{"compound": "Na2 O4 Se1", "space_group": "Cmcm", "method": "r2SCAN", "a-axis hole mass m_h,a [m0]": 2.4, "m*_h,∥c [m0]": 3.9, "hole effective mass along [010] [m0]": 7.8}
{"compound": "Na3AsSO3·7H2O", "space_group": "P21", "method": "r2SCAN", "a-axis hole mass m_h,a [m0]": 13, "hole effective mass along [010] [m0]": 32, "m*_h,∥c [m0]": 38}
{"compound": "K2 Na2 P2 S6", "space_group": "C2/m", "method": "r2SCAN+rVV10", "hole effective mass along [010] [m0]": 0.94, "hole eff. mass (3° from a) [m0]": 3.2, "effective mass of holes at 3° to the ab-plane normal [m0]": 11}
{"compound": "Cu3 Fr1 K2 P2", "space_group": "R-3m", "method": "r2SCAN+rVV10", "m_h* (ab plane) [m0]": 0.86, "m*_h,∥c [m0]": 1.5}
{"compound": "Br4 Na1 Zr1", "space_group": "P2/m", "method": "r2SCAN+rVV10", "hole effective mass along [010] [m0]": 0.43, "a-axis hole mass m_h,a [m0]": 28}
{"compound": "Br2 Cs3 H1", "space_group": "P-3m1", "method": "r2SCAN+rVV10", "m_h* (ab plane) [m0]": 14}
{"compound": "C7H4O2SZn", "space_group": "C2/c", "method": "r2SCAN+rVV10", "m*_h,∥c [m0]": 1.9, "hole effective mass along [010] [m0]": 4.9}
{"compound": "B2 Ge1 Ni2 O6", "space_group": "R-3", "method": "r2SCAN+U+rVV10", "m_h* (ab plane) [m0]": 3.6, "m*_h,∥c [m0]": 6.9}